optB88-vdW gives the (100) face of tetragonal MgYSc (P4/nmm) (6.7 Å slab) a vacuum work function of 2.54 eV. GGA-PBEsol gives a (010) slab of PbS2 (thickness ~10 Å, Mn replacing the outermost Pb atoms) (remark: doubtful) an average nearest-neighbour interatomic distance of 2.304 Å and a distance between the outermost atomic planes of 6.727 Å. GGA-PBEsol predicts that monoclinic Sc6N5 (C2/m) has an electronic density of states near the Fermi level (within about 0.4 eV) of 0.243 states/eV per atom, a modulus of rigidity (Hill average) of 136.0 GPa, an E_VRH of 324.1 GPa, a Poisson's ratio (Hill) of 0.191, a polycrystalline longitudinal sound velocity of 9.238 km s⁻¹ and a transverse wave speed cT in a polycrystalline solid of 5.707 km s⁻¹. PET-OMat-S+D3(BJ) (machine-learned potential) predicts that In4Al4PNAs6 (I-42m) has a compression modulus of 70 GPa. r2SCAN meta-GGA predicts that the (10-10) face of hexagonal Cd3S2Te (P63mc) (11.1 Å slab) has an ionisation energy of 5.36 eV. TM gives monoclinic TiZr4In (P2/m) an electronic density of states near the Fermi level (within about 0.4 eV) of 1.290 states/eV per atom. AM05 gives a neutral As-on-Al antisite (site 2 of 2) in Ga3Al4As7 (R3) (28-atom cell, from the pure elements) (remark: doubtful: it includes the strain energy of another functional's geometry) a formation enthalpy of 2.17 eV. r2SCAN+D3(BJ) predicts that the (11-20) surface of C40 VSi2 (P6222) (5.3 Å film) has an electronic density of states near the Fermi level (within about 0.2 eV) of 0.694 states/eV per atom.